First-principles data

Rb2AgCuBr4Cl2 in I4/mmm, #139, neutral H in an interstitial position (H(i)), cell size N_atoms = 40 by hybrid DFT (HSE06) -> calculated largest Eg near the Fermi energy 2.792 eV, calculated energy separation between the highest filled and lowest empty states 0.000 eV
zircon-type bismuth vanadium tetraoxide by hybrid DFT (HSE06) -> calculated largest Eg near the Fermi energy 3.744 eV, calculated energy separation between the highest filled and lowest empty states 3.744 eV